DFT results

When the band of the Si-O stretch of OH bonded to Si and Zr (one mode per cell) at the reacting site after the step Zr-O-H* + HfCl4 → Zr-O-HfCl3* + HCl (earlier: ZrCl4 binds at O-H and loses Cl as HCl, then H2O replaces the grafted group's Cl with OH, releasing HCl (three times)) on Q³ α-cristobalite SiO2(101) surface (4.9 SiOH nm⁻²) (1.6 nm² cell) is calculated with PBEsol (remark: not checked against measurements; the product may have lower forms; less sure, as it couples to atoms that were held), the surface-normal component of the infrared intensity per cell is 4.5 km/mol.
When Y replacing La complexed with Y replacing La in A-type lanthanum sesquioxide (in its lowest form at each charge) is calculated with HSE06 (remark: not checked against measurements), the minimum principal component of the elastic dipole tensor for q = 0 (positive = expansive) is -12.5 eV, the intermediate eigenvalue of the elastic dipole tensor in charge state 0 (positive for lattice expansion) is -12.4 eV and the largest principal value of the elastic dipole tensor in charge state 0 (positive for lattice expansion) is -8.6 eV.
We ran r2SCAN on the Ga vacancy at the Ga core of the Frank partial of vacancy type in GaAs (F-43m) (Burgers vector 1/3⟨111⟩, line along ⟨110⟩, fault plane (111), lowest core structure found, one defect per 16.0 Å of line) (remark: this method missed its lab check in Si; includes the potential of a charged line, which depends on the cell; may include the metastable core's own relaxation) and found that its binding energy to the dislocation (positive = attractive) at a Fermi level 0.09 eV above the VBM is 2.85 eV and its binding energy to the dislocation (positive = attractive) at a Fermi level 0.85 eV above the VBM is 2.00 eV.
When the reaction Ag* + Cl* + Hhfac(g) → Ag(hfac)* + HCl(g) at a top Ag atom (originally bonded to 4 Cl) on AgCl(100) (1.81 nm² cell) is calculated with HSE06-D3(BJ)//r²SCAN+rVV10 (remark: not checked against measurements; includes a rearrangement of the surface; the whole slab distorted, so it may not be the real surface), the reaction energy ΔE for taking up the ligand is 1.10 eV.